First-principles data

## In interstitial at the a-SiO₂/a-InGaZnO₄ interface, structural model 2, 0.6 Å inside a-SiO₂ from interface 1, O coordination number 6 (q = +3) and 6 (q = +1)
HSE06 results
remark: one site in one model; this method missed its lab check
one third of the trace of the 115In hyperfine tensor A, atom with the most spin, charge state +2: 11344.2 MHz